Computed values

We ran r²SCAN on Cu2InAlSeS3 (space group P1) and found that its static permittivity is 9.8. When La4Ni3O8 (space group I4/mmm) is calculated with PBEsol+U, the static permittivity is 27.4. We ran r²SCAN and r²SCAN+rVV10 on Mg3HgSe4 (space group Pmn2_1) and found that its static permittivity is 8.8. We ran r²SCAN+rVV10 and HSE06 on Ba(O2)F3 (space group P-1) and found that its static permittivity is 8.1. We ran r²SCAN on Ba2CdWO6 (space group C2/m) and found that its static permittivity is 27.6. When Ba5SnTe6 (space group C2/m) is calculated with r²SCAN and r²SCAN+rVV10, the static permittivity is 28.5. When CuNbS3 (space group Pnma) is calculated with r²SCAN, the static permittivity is 26.8. We ran r²SCAN on Y3CuO6 (space group P-1) and found that its static permittivity is 16.0.